First-principles data

Within r²SCAN, ordered Sn0.5Ge0.25Si0.25 (001) in P2_1/m, No. 11 (20.9 Å film, hydrogen-capped) is found to have a nucleus-to-nucleus film thickness excluding hydrogen atoms of 18.33 Å and a minimum interatomic distance excluding H atoms of 2.388 Å.
Within r²SCAN, α-Sn (311) (5.9 Å film, hydrogen-capped) is found to have a nucleus-to-nucleus film thickness excluding hydrogen atoms of 5.487 Å and a minimum interatomic distance excluding H atoms of 2.806 Å.
Within r²SCAN, ordered Si0.5Ge0.5 (0001) in P-6m2, No. 187 (6.4 Å film, hydrogen-capped) is found to have a nucleus-to-nucleus film thickness excluding hydrogen atoms of 3.926 Å and a minimum interatomic distance excluding H atoms of 2.363 Å.
ordered Ge0.25Si0.75 (100) in Pmmn, No. 59 (7.8 Å film, hydrogen-capped) was studied in HSE, where its nucleus-to-nucleus film thickness excluding hydrogen atoms equals 5.821 Å and its minimum interatomic distance excluding H atoms equals 2.341 Å.
Ge2Si (10-10) in P-3m1, No. 164 (10.3 Å film, hydrogen-capped) was studied in HSE, where its nucleus-to-nucleus film thickness excluding hydrogen atoms equals 9.146 Å and its minimum interatomic distance excluding H atoms equals 2.349 Å.
ordered Sn0.5Ge0.5 (10-10) in P6_3mc, No. 186 (7.5 Å film, hydrogen-capped) was studied in r²SCAN, where its nucleus-to-nucleus film thickness excluding hydrogen atoms equals 4.906 Å and its minimum interatomic distance excluding H atoms equals 2.632 Å.
ordered Ge0.2Si0.8 (001) in I4_1/amd, No. 141 (13.7 Å film, hydrogen-capped) was studied in HSE, where its nucleus-to-nucleus film thickness excluding hydrogen atoms equals 12.29 Å and its minimum interatomic distance excluding H atoms equals 2.345 Å.